Calculated properties

At the HSE06-D3(BJ)//r2SCAN+rVV10 level, MoCl5 adsorbed on a full inhibitor layer of (dimethylamino)trimethylsilane (bound by SiMe3(NMe2) + H* → SiC3H9* + C2H7N; 3.4 per nm²), less one molecule per cell, on Si(100)-(2×1), with one OH and one H on each dimer, and every OH on the same side of the row (1.18 nm² cell) (remark: not checked against measurements; an electron may have moved between the precursor and the surface; its electronic state is in doubt) shows an E_ads of the molecule (negative = bound) of -1.15 eV.

According to optB88-vdW//r2SCAN+rVV10, H2O adsorbed on a full inhibitor layer of iodoethane (bound by EtI → C2H5* + I*; 1.7 per nm²) on non-crystalline HfO2 with 6.7 surface OH groups per square nanometer (surface cell area 1.19 nm²) (remark: r2SCAN+rVV10 missed its lab check on layers' densities and losses; one patch of a glass that a learned potential made) has an E_ads of the molecule (negative = bound) of -0.71 eV.

According to HSE06-D3(BJ)//r2SCAN+rVV10, bis(1-dimethylamino-2-propoxo)nickel adsorbed on a-Si3N4 slab terminated by NH2 (4.3 nm⁻²) and NH (4.3 nm⁻²) (surface cell area 2.33 nm²) (remark: not checked against measurements; a lower, reacted state exists; one patch of a glass that a learned potential made; the slab has a lower form) has an E_ads of the molecule (negative = bound) of -1.30 eV.

At the optB88-vdW//r2SCAN+rVV10 level, MoO2Cl2 adsorbed on a full inhibitor layer of (dimethylamino)trimethylsilane (bound by SiMe3(NMe2) → SiC3H9* + C2H6N*; 1.2 per nm²) on (110)-oriented W with a (2×1) superstructure of O in threefold hollows (one O per two surface W atoms) (surface cell area 1.70 nm²) (remark: not checked against measurements) shows an E_ads of the molecule (negative = bound) of -1.84 eV.

At the rev-vdW-DF2//r2SCAN+rVV10 level, Mo(CO)6 adsorbed on a full inhibitor layer of trimethoxy(propyl)silane (bound by Si(nPr)(OMe)3 → SiC5H13O2* + CH3O*; 1.7 per nm²), less one molecule per cell, on clean (100)-oriented TiN surface (surface cell area 1.78 nm²) (remark: not checked against measurements; the adsorbed precursor has a lower state, perhaps behind a barrier) shows an E_ads of the molecule (negative = bound) of -0.81 eV.

According to rev-vdW-DF2//r2SCAN+rVV10, MoOCl4 adsorbed on ZnO(0001) (wurtzite, hydroxylated, bridging OH 5.6/nm²) (surface cell area 1.08 nm²) (remark: not checked against measurements; a lower, reacted state exists; includes a rearrangement of the surface; the polar slab has an unscreened field) has an E_ads of the molecule (negative = bound) of -3.16 eV.

According to HSE06-D3(BJ)//r2SCAN+rVV10, MoO2Cl2 adsorbed on a full inhibitor layer of phenylphosphonic acid (bound by PhPO3H2 + OH* → PC6H6O3* + H2O; 3.4 per nm²), less one molecule per cell, on non-crystalline SiO2 with 4.1 surface OH groups per square nanometer (surface cell area 1.45 nm²) (remark: not checked against measurements; one patch of a glass that a learned potential made; the slab has a lower form) has an E_ads of the molecule (negative = bound) of -1.53 eV.

According to r2SCAN+rVV10, H2 adsorbed on a full inhibitor layer of ethanol (bound by EtOH → C2H5O* + H*; 5.1 per nm²) on bare (001) face of TiSi2 in the C54 structure (Strukturbericht notation) (surface cell area 1.57 nm²) (remark: this method missed its lab check on layers' densities and losses; the reference surface relaxed to a lower form; the slab has a lower form) has an E_ads of the molecule (negative = bound) of -0.04 eV.

At the RPBE//r2SCAN+rVV10 level, tris(acetylacetonato)ruthenium adsorbed on bare Co(0001) slab (surface cell area 1.47 nm²) (remark: not checked against measurements; crowded by its periodic images; the adsorbed molecule has a nearly broken bond) shows an E_ads of the molecule (negative = bound) of 2.09 eV.

At the r2SCAN+rVV10 level, MoCl5 adsorbed on a full inhibitor layer of butanethiol (bound by BuSH → C4H9S* + ½ H2; 5.0 per nm²), less one molecule per cell, on (110)-oriented Mo with a (2×1) superstructure of O in threefold hollows (one O per two surface Mo atoms) (surface cell area 1.82 nm²) (remark: not checked against measurements; the adsorbed precursor is ionized, so this holds only at about one per cell; the reference layer relaxed to a lower form) shows an E_ads of the molecule (negative = bound) of -1.68 eV.

According to optB88-vdW//r2SCAN+rVV10, H2 adsorbed on a full inhibitor layer of (diethylamino)trimethylsilane (bound by SiMe3(NEt2) → SiC7H18N* + ½ H2; 1.9 per nm²) on bare Ru(0001) slab (surface cell area 1.57 nm²) (remark: r2SCAN+rVV10 missed its lab check on layers' densities and losses; includes a rearrangement of the surface; the adsorbed molecule has a nearly broken bond) has an E_ads of the molecule (negative = bound) of -0.03 eV.

At the rev-vdW-DF2//r2SCAN+rVV10 level, H2 adsorbed on amorphous TiO2 with 4.1 OH per nm², carrying the product of Ru(acac)2(CO)2 → Ru(acac)2(CO)* + CO (surface cell area 1.46 nm²) (remark: not checked against measurements; one patch of a glass that a learned potential made) shows an E_ads of the molecule (negative = bound) of -0.08 eV.

At the ωB97M-V//r2SCAN+rVV10 level, H2 adsorbed on a full inhibitor layer of ethanol (bound by EtOH + OH* → C2H5O* + H2O; 3.4 per nm²) on native oxide of molybdenum, modeled as amorphous MoO3 with 4.1 OH per nm² (surface cell area 1.46 nm²) (remark: r2SCAN+rVV10 missed its lab check on layers' densities and losses; one patch of a glass that a learned potential made) shows an E_ads of the molecule (negative = bound) of -0.18 eV.

According to r2SCAN+rVV10, MoCl5 adsorbed on a full inhibitor layer of butylphosphonic acid (bound by BuPO3H2 → PC4H10O3* + H*; 2.8 per nm²) on OH-terminated wz-CoO(0001), 5.7 bridge-bonded OH per nm², a model for cobalt's native oxide (surface cell area 1.40 nm²) (remark: not checked against measurements) has an E_ads of the molecule (negative = bound) of -1.95 eV.

At the optB88-vdW//r2SCAN+rVV10 level, bis(hexafluoroacetylacetonato)copper adsorbed on a full inhibitor layer of aniline (bound by aniline → C6H6N* + ½ H2; 5.4 per nm²) on bare Cu(111) (1.48 nm² cell) (remark: not checked against measurements; crowded by its periodic images) shows an E_ads of the molecule (negative = bound) of -1.43 eV.

At the RPBE//r2SCAN+rVV10 level, Mo(CO)6 adsorbed on clean tetragonal W2N(001) with a β-Mo2N-type structure (surface cell area 1.46 nm²) (remark: not checked against measurements; a lower, reacted state exists; its electronic state is in doubt; the slab has a lower form) shows an E_ads of the molecule (negative = bound) of -0.96 eV.

At the rev-vdW-DF2//r2SCAN+rVV10 level, bis(ethylcyclopentadienyl)ruthenium adsorbed on a full inhibitor layer of 3-hexyne (bound by hexyne + H* → C6H11*; 2.7 per nm²) on amorphous WO3 with 4.1 OH/nm² (model of the native oxide on W) (surface cell area 1.46 nm²) (remark: not checked against measurements; one patch of a glass that a learned potential made) shows an E_ads of the molecule (negative = bound) of -0.72 eV.

According to r2SCAN+rVV10, tris(acetylacetonato)ruthenium adsorbed on non-crystalline Al2O3 with 7.2 surface OH groups per square nanometer (surface cell area 2.22 nm²) (remark: not checked against measurements; a lower, reacted state exists; one patch of a glass that a learned potential made; the slab has a lower form) has an E_ads of the molecule (negative = bound) of -1.58 eV.

At the optB88-vdW//r2SCAN+rVV10 level, tricarbonyl(trimethylenemethane)ruthenium adsorbed on hydroxylated (0001) surface of hexagonal La2O3 with 10.0 OH groups per nm² (surface cell area 1.20 nm²) (remark: not checked against measurements; includes a rearrangement of the surface; the slab has a lower form; the surface has many forms, and lower ones may exist) shows an E_ads of the molecule (negative = bound) of -0.80 eV.

At the optB88-vdW//r2SCAN+rVV10 level, H2 adsorbed on a full inhibitor layer of ethanol (bound by EtOH + OH* → C2H5O* + H2O; 4.7 per nm²) on non-crystalline Ta2O5 with 4.7 surface OH groups per square nanometer (surface cell area 1.27 nm²) (remark: r2SCAN+rVV10 missed its lab check on layers' densities and losses; one patch of a glass that a learned potential made; the slab has a lower form) shows an E_ads of the molecule (negative = bound) of -0.12 eV.

At the rev-vdW-DF2//r2SCAN+rVV10 level, Mo(CO)6 adsorbed on bare Ir(111) slab (surface cell area 1.02 nm²) (remark: this method missed its lab check on desorption) shows an E_ads of the molecule (negative = bound) of -0.34 eV.

At the optB88-vdW//r2SCAN+rVV10 level, tricarbonyl(2,3-dimethylbutadiene)ruthenium adsorbed on amorphous Si2N2O substrate exposing 1.7 NH2, 3.4 OH and 3.4 NH sites per square nanometer (surface cell area 1.18 nm²) (remark: not checked against measurements; one patch of a glass that a learned potential made; the slab has a lower form) shows an E_ads of the molecule (negative = bound) of -0.99 eV.

At the optB88-vdW//r2SCAN+rVV10 level, MoCl5 adsorbed on Si0.5Ge0.5(100), with OH on each dimer's Si and H on its Ge, on alternate sides of the row (1.22 nm² cell) (remark: not checked against measurements; one random arrangement of the alloy) shows an E_ads of the molecule (negative = bound) of -1.69 eV.